DFT results

formula & symmetry & theory & bulk modulus B0 [GPa] \\
\hline
CoNi₃Si₄ & P2₁/m & DFT-r2SCAN & 190 \\